Crystal	Symmetry	Method	Other spins edge below the valence band top [eV]	Other spins edge above the conduction band bottom [eV]
Tutton's salt Tl₂Co(SO₄)₂·6H₂O	-	r2SCAN+U	0.28	0.66
Ga2UBr6	P21/c	r2SCAN+U	0.11	1.03